AM05 gives In2AsPS6 (Pmmm) a directional harmonic mean hole mass ⟨1/mh*⟩⁻¹ of 0.992 m₀.